First-principles data

Compound & System & Method & Remark & G(INT3) − G(separated reactants) at 25 °C with the bond intact and a new non-water group bound to the metal [kJ mol⁻¹] & ΔG‡ of TS4 (Hf–O bond scission) measured from the separated reactants at 25 °C [kJ mol⁻¹] & ΔG(separated reactants → product complex) at 25 °C [kJ mol⁻¹] \\
\hline
rupture of the Hf–O linkage of Hf(OH)$_3$-OHf(OH)$_3$ (a molecular model of HfO$_2$) in water on attack by HO$_2$⁻ (whose O–O linkage stays intact) & 3 added explicit waters, c(etchant) = 1 mol/L, via initial addition of the new group to the metal & r²SCAN-D4/SMD//B3LYP-D4 & this method missed its lab check; includes the metal's uptake of water; the metal may hold too few waters; forms with a further bridge, which can be much lower, were left out & -153.5 & -112.8 & -125.6 \\